cubic PtGe2 (Fm-3m, #225), on the lattice of PtSn2; r2SCAN meta-GGA (remark: doubtful); mean carrier speed at the Fermi energy 7.756 10⁵ m/s
cubic Ti3Si (Pm-3m, #221); MS-B86bl (remark: doubtful); mean carrier speed at the Fermi energy 2.142 10⁵ m/s
orthorhombic ScZnGaSi (Pmmm, #47), on the lattice of ScZnGaAl; HSE06 hybrid DFT (remark: doubtful); mean carrier speed at the Fermi energy 6.916 10⁵ m/s
monoclinic WZn (P21/m, #11); r2SCAN-L (remark: doubtful); mean carrier speed at the Fermi energy 4.910 10⁵ m/s
tetragonal CaPtLi2 (P4/mmm, #123); optPBE-vdW (remark: doubtful); mean carrier speed at the Fermi energy 4.901 10⁵ m/s
monoclinic Cd2AgZn (Pm, #6); r2SCAN meta-GGA (remark: doubtful); mean carrier speed at the Fermi energy 11.59 10⁵ m/s
cubic TiTaWAl (F-43m, #216); SCAN+rVV10 (remark: doubtful); mean carrier speed at the Fermi energy 1.905 10⁵ m/s
orthorhombic LuSi (Cmcm, #63); r2SCAN meta-GGA (remark: doubtful); mean carrier speed at the Fermi energy 5.428 10⁵ m/s